Q: What does HSE06 give for substitutional Re on the Zn site (Re<sub>Zn</sub>) in sphalerite (ZnS) (remark: spin-orbit coupling matters here, and is left out; less sure for a partly filled d or f shell; the host's gap may be too narrow)?
A: The charge-state transition level (+2/+1) referenced to the VBM is 0.70 eV, the charge-state transition level (+2/+1) under the CBM is 2.68 eV, the charge-state transition level (+1/0) referenced to the VBM is 2.24 eV and the charge-state transition level (+1/0) under the CBM is 1.13 eV.

Task: estimate the HSE06-D3(BJ)//r²SCAN+rVV10 result for the ligand transfer O* + SOCl2 → O-SOCl* + Cl*, which hands Cl to a top Ni atom (originally bonded to 5 O) on bare (100) facet of NiO (cell area 1.38 nm²) (remark: not checked against measurements; a higher saddle may lie on the way; the saddle covers only a later part of the step; the saddle may be that of another motion).
Answer: energy of the transition state relative to the isolated reactants -1.21 eV

Q: What does optB86b-vdW on r²SCAN geometries give for In diffusing by the vacancy mechanism in Ni<sub>3</sub>Si [Pm-3m, no. 221] (begun from In on an Ni site and an Ni vacancy, lowest pair configuration with In relocated to an Si site) (remark: the same calculation in r2SCAN missed its lab check; an upper bound)?
A: The activation energy for diffusion with a frozen-in vacancy concentration is 0.65 eV.

Q: What does r²SCAN+rVV10 give for Ge(100)-(2×1), with one H on each dimer atom, after replacing 4.7 H per nm² by Cl (1.28 nm² cell) (remark: from a provisional projection)?
A: The pre-modification mean ICOHP of the Ge-Ge back bonds that survive, at surface Ge that becomes bonded to 1 added Cl is -5.08 eV and the final-state average ICOHP of the unbroken back bonds to Ge of surface Ge atoms having 1 added Cl neighbors is -5.01 eV.

Q: What does PBEsol on r²SCAN geometries give for Cr migration by the interstitial mechanism in TiC [Fm-3m] (remark: not checked against measurements)?
A: The E<sub>m</sub> (3D) is 0.58 eV and the highest saddle-point energy along the Cr diffusion path relative to bulk Cr is 7.31 eV.

Task: estimate the rev-vdW-DF2 result for the reaction NH* + O* → OH* + N* on Al-terminated Ni<sub>2</sub>Al<sub>3</sub>(10-11) (remark: not checked against measurements).
Answer: reaction energy at infinite separation of the adsorbed species 0.33 eV

Task: estimate the r²SCAN+rVV10 result for the reaction Si-O + HCl → Si-Cl + H-O of one molecule with one Si-O bond in Zn<sub>2</sub>SiO<sub>4</sub> (amorphous) (one reaction site chosen for a low transition state: 1.65 Å bond, attacked Si 4-fold coordinated by O, leaving O linked to 1 Si and 3 Zn, making angles of 89°, 121° and 123° with the bond) (remark: a learned potential made the glass).
Answer: calculated HOMO–LUMO gap at Γ of the initial molecule-free cell 2.75 eV

Task: estimate the HSE06 result for interstitial H near the interface of pseudomorphic In0.5Ga0.5As on InP(001) (3.1 Å into the In0.5Ga0.5As from interface 1, bonded to 1 As at charge +1, bonded to 1 Ga at charge -1) (remark: one site in one model; one charge is only metastable; this method missed its lab check; includes rebonding).
Answer: ΔQ (+1/-1) 12.2 amu^½ Å

Q: What does PBE0-D3(BJ)/SMD//B3LYP-D4 give for OH⁻-mediated Si–Ge bond scission in the SiGe model cluster Si(GeH<sub>3</sub>)(OH)<sub>2</sub>-GeH<sub>3</sub> in water (2 additional explicit water molecules, 1 M etchant, associative mechanism) (remark: this method missed its lab check; in ωB97M-V/SMD it lies below a neighboring minimum, so is no barrier from that side)?
A: The ΔG(isolated reactants → transition state 2) for cleavage of the Si–Ge bond at 25 °C is -5.4 kJ/mol.

Q: What does r²SCAN+rVV10//rev-vdW-DF2 give for Al(N(CH3)2)2(iPr-amd) adsorbed on Al-terminated NiAl(100) (iPr-amd: N,N'-diisopropylacetamidinate) (remark: the same calculation in rev-vdW-DF2 missed its lab check on binding energies)?
A: The Gibbs adsorption energy within the harmonic approximation at 200 °C and 10 Pa is -1.37 eV, the Gibbs adsorption energy within the harmonic approximation at 300 °C and 10 Pa is -0.97 eV and the Gibbs adsorption energy within the harmonic approximation at 400 °C and 10 Pa is -0.57 eV.

Task: estimate the ωB97X-D3(BJ) result for the gas-phase proton-transfer reaction WO(NH<sub>2</sub>)<sub>3</sub>Cl + NH<sub>3</sub> → WO(NH<sub>2</sub>)<sub>4</sub> + HCl.
Answer: ΔS<sub>rxn</sub> at 298 K and 1 bar 0.5 J/(mol K) and ΔZPE_rxn -9.3 kJ/mol

Q: What does r2SCAN give for the H interstitial (H<sub>i</sub>) in alpha-SnO [P4/nmm, no. 129] (charge +1, C1 but nearly Cs symmetry, local vibrational mode: the 2nd highest of 3, a bend or wag of H across its bond to O) (remark: the structure may be metastable in r2SCAN)?
A: The harmonic frequency is 1035 cm⁻¹ and the ω<sub>harm</sub> (defect H → D) is 740 cm⁻¹.

Task: estimate the r²SCAN+rVV10 result for the Al(001)/PbTiO<sub>3</sub>(001)/SrRuO<sub>3</sub>(001) capacitor, listed top to bottom, with SrO-ended SrRuO<sub>3</sub> and tetragonal P4mm PbTiO<sub>3</sub>, in short circuit (17 cation planes thick, ending in TiO2, cubic perovskite SrRuO3 and fcc Al strained to fit the film, abrupt single-domain model) (remark: not checked against measurements).
Answer: lower principal strain of the bottom electrode to fit the film (positive if tensile) -1.0 %, higher principal strain of the bottom electrode to fit the film (positive if tensile) -1.0 %, lower principal strain of the top electrode to fit the film (positive if tensile) -2.6 % and higher principal strain of the top electrode to fit the film (positive if tensile) -2.6 %

Task: estimate the r²SCAN+rVV10 result for the band of the symmetric N-C stretch of CH3 bonded to N (the lower in wavenumber of 2 such; one mode per cell) at the reacting site after the step Hf(NMe2)4 → Hf(NMe2)3* + NMe2* on bare (10-10) surface of AlN (simulation cell of 0.9 nm²) (remark: the product may have lower forms).
Answer: avg. bond length (stretching bonds) 1.477 Å and bond-parallel Cartesian force constant k<sub>∥</sub> between the two bonded atoms 17.4 eV/Å²

Task: estimate the r2SCAN result for Mg at the [001] Σ13 (510) symmetric tilt grain boundary in fcc Al (solute on the Al site 2.3 Å away from the interface plane, boundary area of 1.22 nm² per solute atom) (remark: this method missed its lab check).
Answer: E<sub>seg</sub> relative to a substitutional site in bulk Al (negative if bound) -0.12 eV

Q: What does rev-vdW-DF2 give for CH<sub>3</sub>CH<sub>2</sub>OH* → CH<sub>2</sub>CH<sub>2</sub>OH* + H* on Ir(111) precovered with 2.9 CH<sub>2</sub>CHCH<sub>2</sub>/nm² (A = 1.03 nm²)?
A: The d(C–H) at the transition state for the bond being cleaved is 1.45 Å, the imaginary frequency of the transition state (magnitude, rigid slab) is 843 cm⁻¹, the net Bader charge on the adsorbate in the activated complex is 0.06 e and the zero-point vibrational energy correction to the forward reaction barrier is -0.11 eV.